DFT results

A substitutional phosphorus dopant in α-tin [Fd-3m] (1 in 32) was studied in PET-OMat-S (machine-learned potential), where its energy of substitution equals 0.44 eV.

Copper substituting for manganese in Rb2MnS2 [Ibam] (1 in 6) was studied in r2SCAN meta-GGA (remark: not the ground state), where its energy of substitution equals 1.89 eV.